Relaxed structures from a DFT study of these cases:
- As on Ga's site with added H near the interface of Al2O3 on As-terminated In0.5Ga0.5As(001)
- As on Ga's site near the interface of Al2O3 on As-terminated In0.5Ga0.5As(001)

They can include metastable forms and reference structures, such as a clean host or a free molecule. Learned potentials proposed many of the starting structures, and made any amorphous part.

A periodic cell (Al58As57Ga23H5In24O81, charge +2, net moment 1 μB), relaxed in r2SCAN:
248
Lattice="11.849 0 0 0 11.7451 0 -0.5169 -0.4714 31.2563" pbc="T T T"
As 0.924 0.78 0.237
As 7.949 2.104 0.231
As 4.137 4.74 0.198
As 8.152 7.756 0.263
As 10.651 4.896 0.38
H 5.225 5.788 0.376
As 0.664 6.568 0.413
As 9.597 9.747 0.623
As 3.996 9.977 0.654
In 11.803 2.833 1.548
Ga 8.536 0.067 1.727
In 5.752 3.023 1.656
In 5.984 8.676 1.683
Ga 2.62 11.717 1.743
Ga 2.577 5.758 1.825
In 11.688 8.655 1.842
Ga 9.043 5.988 1.877
As 4.155 1.451 3.072
As 10.086 1.466 3.087
As 7.404 4.488 3.098
As 4.111 7.293 3.092
As 1.407 4.212 3.28
As 1.41 10.177 3.261
As 7.322 10.268 3.261
As 10.165 7.362 3.515
In 11.608 -0.036 4.625
Ga 8.702 2.905 4.577
In 5.717 5.833 4.615
In 5.679 -0.005 4.658
Ga 2.869 2.883 4.667
Ga 2.815 8.738 4.68
In 11.721 5.72 4.79
Ga 8.705 8.841 4.785
As 1.425 1.444 6.05
As 7.337 1.449 6.085
As 4.201 4.337 6.147
As 7.279 7.318 6.112
As 4.137 10.241 6.138
As 10.015 4.306 6.168
As 1.472 7.261 6.163
As 10.08 10.281 6.194
Ga 2.773 0.03 7.524
Ga 8.688 -0.006 7.595
In 5.785 2.877 7.641
In 11.684 2.858 7.598
Ga 2.814 5.791 7.603
Ga 8.622 5.826 7.576
In 11.676 8.738 7.599
In 5.734 8.772 7.628
As 1.393 10.364 8.939
As 10.007 7.27 9.022
As 4.161 1.401 9.089
As 10.06 1.421 9.064
As 1.443 4.333 9.078
As 7.304 4.383 9.139
As 4.14 7.264 9.067
As 7.34 10.255 9.064
Ga 2.802 8.926 10.291
In 11.636 -0.058 10.539
Ga 8.738 2.898 10.531
In 11.587 5.759 10.467
Ga 8.678 8.758 10.525
In 5.774 -0.057 10.591
Ga 2.764 2.837 10.556
In 5.652 5.814 10.643
As 1.093 7.723 11.528
As 4.195 10.095 11.95
As 1.397 1.394 12.008
As 7.382 1.463 12.019
As 7.341 7.24 12.014
As 10.027 10.242 12.009
As 10.14 4.248 12.062
As 4.156 4.186 12.177
H 2.07 6.911 12.356
Ga 2.805 -0.161 13.299
Ga 8.681 5.702 13.411
Ga 8.727 -0.001 13.476
In 11.576 8.765 13.498
In -0.153 2.766 13.637
In 5.709 8.595 13.555
In 5.851 2.792 13.66
As 2.543 5.39 13.687
As 4.18 1.166 14.823
As 1.444 10.225 14.796
As 10.038 7.095 14.852
As 7.421 10.205 14.859
As 4.003 6.941 14.964
As 7.379 4.39 15.093
As 10.133 1.302 15.165
As 1.435 3.974 15.411
Ga 2.815 8.774 16.231
Ga 8.793 8.709 16.288
In 5.673 11.445 16.385
Ga 8.725 2.879 16.516
In 11.546 5.738 16.533
Ga 2.874 2.25 16.585
In 5.565 5.601 16.649
In -0.078 11.451 16.63
As 0.751 7.941 17.506
As 6.591 7.9 17.488
H 8.46 0.267 17.745
As 7.341 1.292 17.792
As 4.629 9.492 17.799
As 2.146 0.342 17.893
As 4.601 3.399 17.851
As 10.621 9.412 17.918
As 9.988 4.465 18.259
H 1.112 7.686 18.955
Al 3.013 3.938 19.471
O 9.637 -0.275 19.739
O 1.41 4.65 19.754
O 6.872 5.886 19.826
Al -0.153 3.718 19.875
Al 6.915 7.837 19.905
O 0.022 1.929 19.96
Al 8.627 5.696 19.978
Al 1.588 1.016 20.131
Al 7.492 1.719 20.227
O 6.937 9.62 20.158
O 4.582 0.342 20.297
O 8.773 7.472 20.396
Al 10.424 1.021 20.507
O 9.162 2.311 20.522
Al 8.36 10.641 20.514
O 3.823 5.162 20.564
Al 4.524 1.963 20.727
O 2.749 2.468 20.651
O 6.13 2.781 20.712
Al 5.678 10.835 20.699
Al 5.476 5.746 20.892
O 7.18 0.146 21.007
Al 2.13 5.836 21.054
O 5.458 7.515 21.093
O 1.159 -0.131 21.35
O 2.635 7.509 21.434
O 11.157 3.844 21.593
O 8.746 4.937 21.598
O 0.39 6.373 21.618
Al 9.86 8.218 21.663
O -0.295 8.871 21.872
O 9.137 9.84 21.883
Al 9.349 3.304 22.017
Al 4.144 8.308 22.031
O 4.743 10.028 22.036
O 10.509 0.71 22.284
O 6.246 5.118 22.41
Al 1.083 7.824 22.435
Al 0.662 10.374 22.412
O 4.426 2.638 22.484
Al 6.189 3.314 22.462
O 1.996 4.74 22.5
O 7.806 2.532 22.642
Al 0.195 4.964 22.64
Al 2.725 3.174 22.742
Al 7.933 5.88 22.919
O 9.298 7.138 22.986
O 1.936 9.365 23.081
Al 9.742 10.82 23.227
Al 11.421 1.814 23.345
O 1.248 2.402 23.313
Al 4.794 10.957 23.604
O 10.109 2.972 23.674
O 4.112 7.703 23.736
O 5.899 0.722 23.751
O 11.414 10.711 23.846
O 8.48 -0.003 24.014
Al 7.486 1.454 24.008
O 3.539 0.494 24.129
O 1.24 7.253 24.137
O 7.104 7.044 24.229
O 6.122 3.132 24.313
O -0.4 5.141 24.325
Al 4.646 1.92 24.43
O 8.322 4.833 24.379
O 6.136 9.981 24.383
O 9.061 9.417 24.536
O 3.237 3.281 24.611
Al 8.82 7.696 24.618
Al 2.588 8.531 24.601
Al 5.413 7.174 24.791
Al 9.961 4.269 24.893
O 3.767 9.946 24.878
O -0.029 1.391 25.035
Al 7.719 10.428 24.967
Al 6.69 4.609 25.102
Al 1.533 2.383 25.206
O 5.134 5.467 25.269
Al -0.122 -0.301 25.418
Al 0.837 6 25.359
Al 3.02 -0.313 25.686
O 7.915 1.646 25.801
Al 3.627 4.597 25.801
O 2.514 5.893 25.962
O 9.587 6.942 25.951
Al 5.324 9.835 26.005
O 1.359 10.726 25.975
O 1.004 3.712 26.219
O 2.458 1.295 26.284
O 4.95 1.942 26.26
O 5.346 8.074 26.33
O 9.875 3.435 26.444
O 2.24 8.42 26.372
O 10.323 0.01 26.495
Al 9.543 1.644 26.595
O 7.109 10.263 26.606
Al 6.569 2.305 26.746
O 6.831 4.069 26.749
O 4.416 11.095 26.898
O 0.313 6.647 26.96
Al 10.602 7.527 27.224
O 11.159 9.219 27.278
O 3.534 3.833 27.444
Al 1.144 9.536 27.378
Al 3.516 2.017 27.525
Al 2.181 6.949 27.495
Al 1.119 3.644 27.967
Al 10.62 10.792 27.998
Al 5.235 7.594 28.055
Al 9.707 3.693 28.287
Al 6.771 4.81 28.346
O 3.861 6.511 28.275
Al 7.68 10.017 28.27
O 9.392 1.917 28.371
O 6.905 1.998 28.415
O 6.609 6.547 28.431
O 8.373 8.46 28.383
O 0.454 11.097 28.416
O 1.852 2.117 28.609
O 11.367 4.105 28.661
O 1.719 5.267 28.694
O 1.778 8.407 28.724
O 9.049 11.102 28.733
Al 4.757 11.217 28.656
O 8.477 4.887 28.761
O 10.321 6.756 28.814
O 4.709 9.123 28.804
O 4.448 1.323 28.911
Al 3.641 4.863 28.967
O 6.542 11.165 29.036
Al 8.437 6.841 29.061
Al 8.019 0.805 29.201
O 5.435 4.073 29.221
Al -0.065 5.758 29.248
O 2.965 11.016 29.179
Al 1.549 0.455 29.344
Al 3.073 9.258 29.571
Al 5.683 2.332 29.686
H 9.487 9.457 30.444

A periodic cell (Al58As57Ga23H5In24O81, charge +3), relaxed in r2SCAN:
248
Lattice="11.849 0 0 0 11.7451 0 -0.5169 -0.4714 31.2563" pbc="T T T"
As 0.919 0.712 0.234
As 4.149 4.721 0.228
As 7.966 2.062 0.266
As 8.124 7.735 0.269
As 10.648 4.836 0.419
H 5.259 5.742 0.425
As 0.674 6.493 0.5
As 9.606 9.696 0.642
As 3.475 9.341 0.65
In 11.805 2.747 1.546
In 5.815 8.724 1.528
Ga 2.655 11.461 1.595
Ga 8.527 -0.002 1.737
In 5.729 2.941 1.661
Ga 2.628 5.72 1.902
Ga 9.013 5.941 1.869
In 11.706 8.611 1.859
As 4.115 1.302 2.996
As 10.088 1.382 3.108
As 7.39 4.412 3.106
As 4.195 7.207 3.177
As 7.261 10.166 3.209
As 1.425 4.101 3.285
As 1.4 10.128 3.3
As 10.151 7.299 3.511
Ga 8.686 2.828 4.543
Ga 2.853 2.705 4.64
In 11.59 11.613 4.64
In 5.668 11.67 4.605
In 11.743 5.649 4.727
In 5.729 5.726 4.659
Ga 2.815 8.64 4.651
Ga 8.667 8.762 4.745
As 1.431 1.276 6.118
As 7.328 1.357 6.07
As 4.175 4.2 6.124
As 10.045 4.231 6.11
As 7.307 7.228 6.149
As 4.125 10.175 6.126
As 1.466 7.183 6.152
As 10.047 10.186 6.199
In 11.663 2.758 7.533
Ga 2.801 5.673 7.53
Ga 8.735 5.761 7.529
Ga 8.672 -0.085 7.573
In 5.736 2.756 7.587
In 5.737 8.741 7.576
In 11.677 8.655 7.571
Ga 2.762 11.582 7.614
As 10.072 1.324 9.045
As 7.408 4.222 8.999
As 1.381 4.279 9.012
As 4.129 7.179 9.011
As 4.136 1.324 9.109
As 10.057 7.225 9.079
As 1.417 10.091 9.103
As 7.335 10.192 9.075
In 6.092 6.039 10.218
Ga 2.62 2.745 10.437
In 11.647 -0.156 10.505
Ga 8.757 2.799 10.5
In 11.593 5.659 10.498
Ga 2.844 8.637 10.518
Ga 8.725 8.756 10.531
In 5.759 -0.119 10.576
H 4.414 5.329 11.426
As 1.343 1.358 11.988
As 7.36 1.428 11.988
As 10.064 4.205 12.035
As 1.332 7.174 11.983
As 4.184 10.074 11.977
As 10.075 10.19 12.032
As 7.374 7.281 12.054
As 3.912 4.118 12.227
Ga 2.78 -0.156 13.279
Ga 8.683 5.693 13.413
Ga 8.748 0.005 13.469
In 11.61 8.677 13.526
In -0.219 2.766 13.57
As 2.553 5.711 13.603
In 5.749 8.697 13.565
In 5.911 2.826 13.66
As 4.153 1.241 14.743
As 1.375 10.284 14.771
As 9.946 7.155 14.874
As 7.4 10.306 14.889
As 3.992 7.138 14.971
As 7.361 4.456 15.102
As 10.088 1.366 15.164
As 1.299 4.231 15.198
Ga 8.743 8.794 16.304
Ga 2.754 8.94 16.265
In 5.632 -0.166 16.403
Ga 2.857 2.467 16.418
In -0.15 -0.228 16.598
Ga 8.689 2.931 16.554
In 5.527 5.691 16.625
In 11.442 5.85 16.563
As 0.717 8.02 17.517
As 6.546 7.977 17.48
As 2.079 0.545 17.726
As 4.578 3.524 17.727
H 8.408 0.325 17.777
As 7.304 1.367 17.847
As 4.606 9.591 17.79
As 10.587 9.489 17.922
As 9.982 4.492 18.274
H 1.068 7.765 18.966
Al 3.029 3.956 19.435
O 9.638 -0.225 19.734
O 1.423 4.672 19.741
O 6.866 5.921 19.8
O 0.015 1.972 19.934
Al -0.138 3.754 19.89
Al 6.91 7.87 19.908
Al 1.579 1.052 20.041
Al 8.616 5.729 19.991
O 6.944 9.656 20.14
O 4.584 0.327 20.303
Al 7.469 1.772 20.323
O 8.768 7.506 20.385
Al 10.426 1.069 20.511
O 2.782 2.439 20.454
O 9.157 2.36 20.522
O 3.831 5.172 20.538
Al 8.371 10.678 20.51
O 6.043 2.788 20.727
Al 5.698 10.853 20.74
Al 4.465 1.921 20.816
Al 5.472 5.774 20.877
O 7.189 0.168 21.035
Al 2.143 5.846 21.043
O 5.456 7.547 21.074
O 1.156 -0.126 21.24
O 2.649 7.523 21.405
O 11.16 3.88 21.602
O 8.733 4.974 21.606
O 0.398 6.398 21.591
Al 9.862 8.244 21.663
O -0.289 8.9 21.829
O 9.145 9.869 21.871
Al 9.344 3.344 22.029
Al 4.144 8.333 22.033
O 4.766 10.043 22.058
O 10.525 0.77 22.282
O 6.229 5.147 22.395
Al 1.095 7.864 22.388
Al 0.672 10.414 22.359
O 4.342 2.676 22.505
Al 6.138 3.349 22.473
O 1.995 4.783 22.511
O 7.772 2.555 22.6
Al 0.188 5.015 22.647
Al 7.915 5.913 22.938
Al 2.722 3.28 22.95
O 9.298 7.164 22.984
O 1.959 9.406 23.023
Al 9.741 10.834 23.231
Al 11.408 1.863 23.373
O 1.244 2.446 23.38
Al 4.799 10.981 23.625
O 5.889 0.767 23.718
O 10.088 3.02 23.687
O 4.114 7.717 23.728
O 11.426 10.734 23.806
O 8.484 0.031 24.004
Al 7.48 1.485 23.999
O 1.237 7.309 24.09
O 3.544 0.516 24.16
O 7.1 7.089 24.213
O 6.104 3.159 24.306
O -0.395 5.177 24.334
O 8.3 4.858 24.391
O 6.153 10.041 24.406
Al 4.65 1.928 24.484
O 9.074 9.45 24.524
Al 8.823 7.727 24.623
Al 2.59 8.573 24.575
O 3.252 3.311 24.698
Al 5.411 7.192 24.797
Al 9.954 4.319 24.924
O 3.779 9.962 24.873
Al 7.741 10.467 24.991
O -0.066 1.388 25.051
Al 6.682 4.61 25.138
Al 1.489 2.358 25.293
O 5.136 5.489 25.294
Al 0.816 6.109 25.338
Al -0.141 -0.317 25.408
Al 3.026 -0.313 25.708
O 7.906 1.663 25.799
Al 3.63 4.635 25.873
O 9.589 6.955 25.949
O 1.357 10.724 25.939
O 2.47 5.888 25.956
Al 5.344 9.847 26.024
O 2.463 1.284 26.327
O 4.963 1.947 26.29
O 0.966 3.659 26.3
O 5.352 8.088 26.333
O 2.241 8.422 26.332
O 10.302 0 26.487
O 9.86 3.455 26.457
Al 9.547 1.654 26.593
O 7.138 10.255 26.624
Al 6.579 2.3 26.793
O 6.823 4.067 26.778
O 0.299 6.699 26.934
O 4.426 11.098 26.909
Al 10.581 7.542 27.257
O 11.153 9.235 27.273
Al 1.143 9.536 27.353
O 3.537 3.842 27.488
Al 2.155 6.969 27.495
Al 3.514 2.022 27.573
Al 1.104 3.636 28.031
Al 10.635 10.806 28.005
Al 5.224 7.603 28.064
Al 9.702 3.69 28.308
O 3.851 6.508 28.254
Al 7.711 9.999 28.287
O 9.398 1.909 28.369
Al 6.767 4.825 28.373
O 6.605 6.562 28.444
O 8.428 8.44 28.372
O 0.478 11.114 28.382
O 6.922 2.001 28.457
O 1.871 2.118 28.661
O 11.354 4.09 28.723
O 1.696 5.279 28.727
O 1.782 8.428 28.676
Al 4.768 11.2 28.676
O 8.476 4.891 28.78
O 10.345 6.743 28.849
O 4.718 9.138 28.806
O 9.071 11.091 28.758
O 4.472 1.32 28.93
Al 3.631 4.882 29.003
O 6.565 11.152 29.043
Al 8.45 6.836 29.1
Al 8.027 0.785 29.223
O 2.989 11.022 29.212
O 5.441 4.079 29.253
Al -0.074 5.732 29.342
Al 1.563 0.438 29.363
Al 3.069 9.257 29.593
Al 5.689 2.336 29.719
H 9.503 9.426 30.468

A periodic cell (Al58As57Ga23H5In24O81, charge +3), relaxed in r2SCAN:
248
Lattice="11.849 0 0 0 11.7451 0 -0.5169 -0.4714 31.2563" pbc="T T T"
As 7.955 2.045 0.221
As 4.115 4.676 0.177
As 0.588 6.486 0.219
As 8.289 7.767 0.186
As 0.926 0.671 0.269
As 10.613 4.783 0.295
H 5.198 5.72 0.399
As 9.713 9.764 0.601
As 3.734 9.461 0.933
In 6.207 8.87 1.391
In 11.812 2.78 1.529
In 5.688 2.934 1.591
Ga 8.575 0.052 1.722
Ga 2.443 5.724 1.662
Ga 9.076 5.911 1.82
In 11.739 8.534 1.778
Ga 2.55 11.579 1.845
As 3.857 7.556 2.651
As 4.128 1.361 3.041
As 7.362 4.45 2.977
As 10.065 1.486 3.078
As 1.404 4.188 3.233
As 7.352 10.261 3.245
As 1.24 10.155 3.321
As 10.157 7.308 3.458
In 5.652 -0.058 4.646
Ga 2.837 2.814 4.621
Ga 8.648 2.901 4.552
In 5.858 5.815 4.61
Ga 2.703 8.714 4.618
In 11.511 0.001 4.673
Ga 8.739 8.811 4.746
In 11.702 5.667 4.751
As 7.304 1.421 6.042
As 4.157 4.383 6.013
As 1.428 1.36 6.071
As 9.987 4.275 6.122
As 1.427 7.229 6.12
As 7.309 7.346 6.125
As 4.101 10.144 6.07
As 10.046 10.252 6.212
In 11.639 2.804 7.548
In 5.741 2.895 7.544
Ga 2.742 11.593 7.545
Ga 8.639 -0.028 7.594
Ga 2.78 5.783 7.557
Ga 8.664 5.798 7.585
In 11.661 8.707 7.607
In 5.693 8.761 7.632
As 4.13 1.344 8.942
As 10.046 1.372 9.043
As 1.375 4.323 8.973
As 4.131 7.206 9.038
As 7.3 4.35 9.055
As 10.015 7.269 9.067
As 1.406 10.16 9.077
As 7.302 10.243 9.063
Ga 2.689 2.753 10.348
In 11.618 -0.125 10.526
In 5.711 -0.044 10.543
Ga 8.695 2.867 10.473
In 11.597 5.723 10.5
Ga 2.783 8.646 10.511
In 5.686 5.775 10.571
Ga 8.641 8.762 10.556
As 1.348 1.429 11.919
As 4.103 4.081 11.869
As 4.135 10.137 11.929
As 7.347 1.454 11.965
As 10.006 4.287 11.997
As 1.4 7.124 11.989
As 7.226 7.307 12.026
As 10.074 10.168 12.035
Ga 2.734 -0.102 13.26
Ga 8.761 0.048 13.436
As 2.915 5.612 13.392
Ga 8.606 5.789 13.393
In -0.207 2.871 13.501
In -0.173 8.652 13.535
In 5.806 2.867 13.554
In 5.71 8.826 13.594
H 2.695 7.712 14.477
As 4.171 1.22 14.741
As 1.313 10.395 14.79
As 9.954 7.169 14.88
As 7.446 10.35 14.872
As 1.41 4.272 15.031
As 7.198 4.583 15.031
As 10.032 1.524 15.067
As 3.926 7.879 15.347
Ga 2.829 2.494 16.327
Ga 8.755 8.825 16.31
In 5.761 -0.071 16.391
In 11.535 -0.119 16.515
Ga 8.663 3.137 16.455
In -0.22 5.933 16.483
In 5.288 5.893 16.516
Ga 2.731 9.68 16.768
As 4.52 3.626 17.645
As 6.554 8.047 17.553
As 0.741 8.204 17.572
As 1.978 0.536 17.679
H 8.502 0.526 17.711
As 7.369 1.537 17.763
As 10.541 9.579 17.919
As 4.871 9.865 18.102
As 10.085 4.566 18.224
H 0.914 7.843 19.036
Al 3.027 3.943 19.426
O 9.574 -0.231 19.752
O 1.424 4.651 19.779
O 6.911 5.861 19.824
O 0.032 1.925 19.938
Al -0.13 3.715 19.891
Al 8.674 5.68 19.978
Al 6.951 7.795 19.952
Al 1.616 0.998 20.051
Al 7.458 1.744 20.215
O 6.984 9.533 20.29
O 4.417 0.282 20.428
O 8.817 7.446 20.388
Al 10.417 1.042 20.487
O 9.147 2.331 20.516
O 2.781 2.436 20.466
Al 8.321 10.65 20.534
Al 5.574 10.736 20.544
O 3.839 5.114 20.573
O 6.038 2.749 20.723
Al 4.455 1.892 20.842
O 7.076 0.14 20.865
Al 5.496 5.691 20.874
Al 2.143 5.798 21.076
O 5.463 7.449 21.105
O 1.171 -0.168 21.256
O 2.635 7.468 21.452
O 11.185 3.802 21.63
O 8.765 4.923 21.609
O 0.388 6.338 21.659
Al 9.869 8.216 21.654
O -0.275 8.849 21.833
O 9.173 9.852 21.873
Al 9.349 3.289 22.028
Al 4.156 8.251 22.04
O 4.735 9.957 22.017
O 10.528 0.728 22.272
Al 0.692 10.353 22.35
O 6.252 5.079 22.415
Al 1.079 7.804 22.441
O 4.361 2.626 22.533
Al 6.162 3.284 22.471
O 7.788 2.51 22.622
O 2.013 4.754 22.562
Al 0.201 4.943 22.691
Al 2.737 3.237 22.932
Al 7.933 5.853 22.926
O 9.288 7.125 22.973
O 1.946 9.347 23.069
Al 9.782 10.848 23.182
Al 11.433 1.828 23.34
O 1.266 2.402 23.363
Al 4.8 10.913 23.554
O 5.904 0.695 23.713
O 10.1 2.961 23.697
O 4.097 7.655 23.758
O 11.44 10.68 23.797
O 8.488 -0.029 23.976
Al 7.492 1.425 23.988
O 3.551 0.436 24.155
O 7.105 7.017 24.249
O 1.179 7.293 24.181
O 6.108 3.091 24.322
O 8.308 4.806 24.399
O -0.386 5.111 24.391
O 6.137 9.957 24.372
Al 4.659 1.851 24.456
O 9.085 9.393 24.547
Al 8.839 7.675 24.605
Al 2.579 8.518 24.603
O 3.252 3.233 24.703
Al 5.412 7.143 24.806
Al 9.95 4.251 24.926
O 3.783 9.896 24.887
Al 7.732 10.397 24.924
O -0.028 1.317 25.009
Al 6.67 4.571 25.111
Al 1.52 2.283 25.273
O 5.113 5.44 25.301
Al -0.106 -0.378 25.386
Al 0.745 6.096 25.429
Al 3.03 11.352 25.703
O 7.946 1.6 25.781
Al 3.603 4.571 25.855
O 9.677 6.917 25.9
O 2.42 5.811 25.988
Al 5.337 9.801 25.997
O 1.364 10.631 25.96
O 2.472 1.194 26.33
O 4.985 1.804 26.27
O 0.993 3.536 26.331
O 5.361 8.047 26.357
O 2.25 8.334 26.389
O 10.385 -0.019 26.517
O 9.862 3.401 26.467
Al 9.574 1.607 26.587
O 7.134 10.238 26.578
Al 6.595 2.23 26.736
O 6.806 4.002 26.753
O 4.373 10.949 26.988
O 0.272 6.604 27.147
Al 10.357 7.648 27.324
O 11.191 9.215 27.331
Al 1.179 9.456 27.399
Al 3.562 1.919 27.54
O 3.602 3.737 27.453
Al 2.223 6.88 27.524
Al 10.726 10.812 28.03
Al 1.132 3.506 28.053
Al 5.238 7.531 28.067
O 3.898 6.41 28.25
O 8.561 8.352 28.152
Al 7.783 9.931 28.194
Al 9.718 3.63 28.319
Al 6.767 4.752 28.342
O 9.425 1.843 28.378
O 6.934 1.883 28.397
O 6.637 6.509 28.434
O 0.585 11.036 28.446
O 1.932 2.015 28.698
O -0.47 4.057 28.664
O 1.779 5.154 28.685
O 9.116 11.02 28.733
Al 4.797 11.077 28.733
O 8.464 4.816 28.755
O 10.26 6.685 28.826
O 1.835 8.332 28.755
O 4.491 1.203 28.923
Al -0.026 5.788 28.939
O 4.735 8.992 28.94
Al 3.654 4.765 28.965
Al 8.439 6.76 29.035
O 6.611 11.005 29.041
Al 8.058 0.712 29.194
O 5.469 3.988 29.242
Al 1.657 0.354 29.448
O 3.077 10.883 29.468
Al 5.721 2.239 29.666
Al 3.105 9.097 29.712
H 9.599 9.496 30.424

A periodic cell (Al58As57Ga23H5In24O81, charge +3), relaxed in r2SCAN:
248
Lattice="11.849 0 0 0 11.7451 0 -0.5169 -0.4714 31.2563" pbc="T T T"
As 4.134 4.744 0.223
As 0.914 0.725 0.252
As 7.959 2.086 0.251
As 8.144 7.763 0.257
As 10.638 4.874 0.408
H 5.234 5.778 0.412
As 0.659 6.532 0.461
As 9.614 9.734 0.637
As 3.544 9.475 0.707
In 5.894 8.793 1.505
In 11.804 2.792 1.554
In 5.726 2.983 1.644
Ga 8.53 0.046 1.734
Ga 2.641 11.562 1.693
Ga 2.587 5.752 1.869
Ga 9.012 5.979 1.878
In 11.711 8.647 1.852
As 4.119 1.385 3.026
As 10.072 1.449 3.101
As 7.372 4.466 3.088
As 4.129 7.294 3.099
As 7.27 10.234 3.219
As 1.398 4.171 3.291
As 1.37 10.18 3.319
As 10.15 7.349 3.506
In 5.655 -0.024 4.625
Ga 8.672 2.895 4.562
In 5.704 5.809 4.622
In 11.568 -0.054 4.651
Ga 2.849 2.814 4.654
Ga 2.798 8.701 4.67
Ga 8.674 8.822 4.747
In 11.704 5.699 4.766
As 1.422 1.377 6.085
As 7.316 1.421 6.067
As 4.168 4.302 6.133
As 7.289 7.288 6.109
As 4.121 10.223 6.129
As 10.002 4.285 6.15
As 1.448 7.236 6.155
As 10.039 10.25 6.199
Ga 2.768 -0.037 7.568
Ga 8.663 -0.024 7.581
In 11.662 2.825 7.559
In 5.765 2.856 7.607
Ga 2.782 5.762 7.582
Ga 8.635 5.803 7.568
In 11.674 8.724 7.577
In 5.736 8.77 7.584
As 10.05 1.393 9.05
As 1.368 4.334 9.049
As 4.151 7.249 9.016
As 10.001 7.289 9.027
As 1.399 10.256 9.025
As 4.136 1.411 9.085
As 7.309 4.349 9.101
As 7.319 10.246 9.058
Ga 2.868 8.851 10.373
In 11.651 -0.056 10.519
Ga 2.721 2.865 10.515
Ga 8.719 2.869 10.499
In 11.496 5.733 10.468
Ga 8.652 8.752 10.509
In 5.769 -0.034 10.556
In 5.688 5.826 10.57
H 2.356 6.156 11.064
As 1.518 7.207 11.765
As 4.228 10.125 11.947
As 1.383 1.424 11.991
As 7.38 1.452 12.001
As 7.325 7.251 12.002
As 10.059 10.203 11.972
As 4.158 4.248 12.089
As 10.077 4.227 12.052
Ga 2.814 -0.124 13.247
Ga 8.637 5.693 13.389
Ga 8.753 0.002 13.467
In 5.761 8.672 13.544
In -0.164 2.811 13.608
In 5.834 2.824 13.619
As 2.653 5.618 13.614
In 11.467 8.773 13.628
As 1.464 10.208 14.721
As 4.171 1.198 14.777
As 9.962 7.065 14.89
As 7.429 10.264 14.875
As 4.043 7.086 14.969
As 10.125 1.346 15.135
As 7.358 4.402 15.078
As 1.393 4.156 15.291
Ga 8.759 8.748 16.308
Ga 2.805 8.854 16.268
In 5.665 -0.224 16.391
Ga 2.865 2.378 16.47
Ga 8.706 2.899 16.528
In 5.558 5.639 16.624
In 11.512 5.776 16.577
In -0.119 11.47 16.561
As 6.569 7.936 17.485
As 0.739 7.986 17.506
As 2.11 0.429 17.746
H 8.438 0.299 17.769
As 7.325 1.332 17.823
As 4.592 3.476 17.757
As 4.631 9.554 17.799
As 10.613 9.459 17.904
As 9.985 4.464 18.272
H 1.098 7.75 18.956
Al 3.027 3.93 19.437
O 9.639 -0.266 19.736
O 1.42 4.644 19.745
O 6.87 5.891 19.811
O 0.015 1.932 19.923
Al -0.139 3.717 19.884
Al 6.915 7.839 19.91
Al 1.577 1.006 20.041
Al 8.622 5.699 19.988
O 6.944 9.622 20.152
O 4.581 0.303 20.298
Al 7.469 1.735 20.284
O 8.775 7.476 20.387
Al 10.424 1.032 20.506
O 9.152 2.321 20.524
O 2.773 2.407 20.456
O 3.827 5.144 20.547
Al 8.367 10.647 20.514
O 6.058 2.756 20.726
Al 5.692 10.822 20.728
Al 4.47 1.903 20.793
Al 5.471 5.744 20.88
O 7.184 0.141 21.024
Al 2.139 5.819 21.046
O 5.454 7.516 21.079
O 1.153 -0.151 21.259
O 2.644 7.495 21.414
O 11.163 3.837 21.601
O 8.74 4.943 21.605
O 0.393 6.368 21.6
Al 9.86 8.215 21.664
O -0.292 8.87 21.838
O 9.142 9.839 21.877
Al 9.341 3.309 22.026
Al 4.142 8.304 22.033
O 4.758 10.017 22.055
O 10.522 0.735 22.282
O 6.231 5.115 22.398
Al 1.091 7.832 22.399
Al 0.668 10.382 22.367
O 4.347 2.646 22.495
Al 6.144 3.315 22.47
O 1.993 4.753 22.514
O 7.777 2.535 22.619
Al 0.185 4.978 22.644
Al 2.723 3.245 22.93
Al 7.916 5.881 22.932
O 9.293 7.136 22.985
O 1.952 9.377 23.036
Al 9.741 10.81 23.23
Al 11.41 1.834 23.364
O 1.246 2.415 23.374
Al 4.794 10.955 23.62
O 5.889 0.737 23.726
O 10.091 2.99 23.685
O 4.109 7.695 23.733
O 11.422 10.704 23.815
O 8.482 0.001 24.007
Al 7.482 1.455 23.999
O 1.232 7.282 24.104
O 3.541 0.49 24.16
O 7.096 7.056 24.22
O 6.094 3.136 24.309
O -0.398 5.148 24.333
O 8.3 4.832 24.389
O 6.144 10.007 24.403
Al 4.648 1.903 24.477
O 9.067 9.421 24.532
Al 8.816 7.698 24.62
Al 2.585 8.546 24.582
O 3.247 3.284 24.689
Al 5.408 7.173 24.8
Al 9.951 4.289 24.914
O 3.773 9.939 24.878
O -0.065 1.365 25.046
Al 7.732 10.437 24.986
Al 6.676 4.594 25.127
Al 1.49 2.339 25.282
O 5.128 5.469 25.294
Al 0.811 6.072 25.343
Al -0.141 -0.337 25.409
Al 3.02 -0.335 25.708
O 7.909 1.643 25.795
Al 3.625 4.609 25.862
O 9.587 6.931 25.946
O 2.468 5.866 25.96
Al 5.335 9.83 26.022
O 1.352 10.704 25.954
O 2.457 1.263 26.325
O 4.957 1.919 26.287
O 0.967 3.641 26.292
O 5.349 8.071 26.338
O 2.238 8.4 26.345
O 10.306 -0.016 26.493
O 9.861 3.434 26.454
Al 9.547 1.634 26.59
O 7.124 10.252 26.622
Al 6.575 2.284 26.775
O 6.817 4.05 26.77
O 0.295 6.669 26.946
O 4.411 11.069 26.921
Al 10.576 7.526 27.246
O 11.153 9.215 27.276
Al 1.141 9.514 27.363
O 3.535 3.819 27.481
Al 2.158 6.942 27.496
Al 3.513 2 27.565
Al 1.102 3.614 28.024
Al 10.632 10.787 28.006
Al 5.223 7.583 28.066
Al 9.698 3.676 28.298
O 3.85 6.488 28.257
Al 7.701 9.99 28.282
O 9.394 1.896 28.368
O 6.915 1.978 28.439
Al 6.763 4.803 28.366
O 6.602 6.542 28.447
O 8.412 8.431 28.36
O 0.473 11.088 28.405
O 1.865 2.096 28.659
O 11.351 4.078 28.713
O 1.697 5.258 28.717
O 1.78 8.4 28.693
Al 4.761 11.182 28.684
O 8.471 4.874 28.774
O 10.329 6.733 28.835
O 4.71 9.108 28.827
O 9.063 11.079 28.754
O 4.462 1.299 28.931
Al 3.631 4.859 28.995
Al 8.442 6.825 29.081
O 6.557 11.135 29.052
Al 8.026 0.777 29.215
O 5.436 4.058 29.247
O 2.984 10.996 29.235
Al -0.077 5.73 29.303
Al 1.56 0.421 29.371
Al 3.065 9.229 29.602
Al 5.688 2.316 29.704
H 9.506 9.459 30.461
